DFT results

Hf2ZrNi4Si4 (space group Immm, no. 71) was studied in PBEsol, where its shear modulus G equals 120 GPa and its E equals 297 GPa.